Calculations on the reaction O-H* + Si3H8 → O-SiH2(SiH3)* + SiH4 (first ligand exchange) on hydroxylated α-Al2O3(0001) (15.3 bridging OH nm⁻²) (1.37 nm² cell) with HSE06-D3(BJ)//r2SCAN+rVV10 (remark: not checked against measurements) yield a reactant adsorption energy (negative if bound) of -0.71 eV, a final-state energy with the by-product desorbed, referenced to the isolated reactants of 0.44 eV, an E(separated products) − E(separated reactants) at the best site found of -1.22 eV, an energy of reaction with all products still adsorbed, relative to the isolated reactants of 0.05 eV and an energy cost of releasing the product molecule from the surface into the gas phase of 0.39 eV. Calculations on a free-standing 0.66 nm diameter [2-1-10] nanowire of Ni2Al3 [P-3m1] (10 atoms per repeat, as Al6Ni4, 300 K, current along the wire) with PBEsol on rescaled r2SCAN geometries (remark: not checked against measurements) yield a conductance in the ballistic limit (Fermi energy shifted by -0.2 eV) of 4.59 G₀, a conductance in the ballistic limit (Fermi energy shifted by -0.1 eV) of 4.98 G₀, a conductance in the ballistic limit (Fermi energy shifted by +0.1 eV) of 3.87 G₀ and a conductance in the ballistic limit (Fermi energy shifted by +0.2 eV) of 1.71 G₀. Calculations on the vacancy-H pair (V(N)–H(i)) in beta-silicon nitride [P63/m] (on the N site with 3 Si neighbours at a mean 1.73 Å, net spin 1 μB at charge +1 and 0 μB at charge 0, in a metastable form at charge +1) with HISS (remark: one charge is never the lowest (negative U); such values missed their lab check) yield a photon energy of vertical emission on electron capture at charge +1, if radiative of 3.42 eV and an E_opt (vertical), hole photoionization to the valence band from charge +1 of 3.21 eV. Calculations on N(CH3)2* dissociation to CH3NCH2* and H* on the Co/Si-terminated CoSi(100) surface with 12.8 preadsorbed Si atoms per nm² (1.17 nm² cell) with r2SCAN+rVV10//rev-vdW-DF2 (remark: the same calculation in rev-vdW-DF2 missed its lab check on clean surfaces' barriers; the surface itself rearranges; the barrier may be too high, as the path starts above the reactants' lowest state; the slab's lower magnetic state isn't used) yield an E_TS − E(separately adsorbed products) of 1.48 eV. Calculations on Sc on Si's site in Pd2Si [P-62m] (the lowest of the inequivalent sites) with r2SCAN yield a Sc Bader charge of 1.63 e, a Sc site moment, m(Sc) of 0 μB, an Ω_rel of 9.0 Å^3, a shortest scandium-palladium distance of 2.56 angstrom and a shortest scandium-silicon distance of 3.31 angstrom. With LAK with a full core hole on r2SCAN geometries, we obtain for an O atom (neighbours Zn at 1.92 Å (which has 5 O), In at 2.14 Å (5 O), In at 2.28 Å (6 O), In at 2.44 Å (5 O)) in amorphous In-Ga-Zn oxide (In:Ga:Zn = 3:2:1) (defect-free, quenched sample 4, 1 eV broadening, energy scale calibrated to ZnO's measured peak) (remark: such values missed their lab check; a learned potential made the glass) an E_onset (O K-edge, σ = 0.25 Mb) of 531.67 eV, a center of gravity of the O K-edge absorption from 528 to 548 eV of 538.19 eV, an energy of the 1st of 4 peaks in the oxygen K-edge X-ray absorption spectrum of 534.2 eV, a position of the 2nd of 4 oxygen K-edge absorption peaks of 536.4 eV, an E_peak (O K-edge absorption, peak 3 of 4) of 540.7 eV and a X-ray absorption peak energy E_p (O K edge, 4th of 4 peaks) of 544.6 eV. Calculations on an O atom (bonded to 1 Ga and 2 Zn; 3.59 Å from the defect) at an O vacancy (charge +2; the missing O was bonded to 4 Zn; nearest metals Zn at 2.5 Å, Zn at 2.6 Å, Zn at 2.6 Å, Zn at 2.9 Å and Zn at 3.0 Å) in amorphous oxide with a metal composition of In:Ga:Zn = 5:1:6 with HSE06 on r2SCAN geometries (remark: such values missed their lab check; a learned potential made the glass) yield a C_Q (e²qQ/h) of ¹⁷O of 6.11 MHz. With r2SCAN, we obtain for the P-P pair (P(In)–P(In)) in indium phosphide (InP) (charge -2, C1 symmetry, local vibrational mode: the 7th highest of 10 found about its light atoms, mostly of atoms other than the defect's P and P, in a phonon gap) (remark: further local modes may be missing) a fraction of the mode's kinetic energy on one P atom 2.25 Å from the defect P atom of 0.49, a fraction of the mode's kinetic energy on one P atom 2.23 Å from the defect P atom of 0.08, a KE(P)/KE(mode) for one of the defect's two P atoms of 0.05, a fraction of the mode's kinetic energy on one P atom 2.17 Å from the defect P atom of 0.05, a fraction of the mode's kinetic energy on the other of the two defect P atoms of 0.03 and a fraction of the mode's kinetic energy on one P atom 2.22 Å from the defect P atom of 0.03.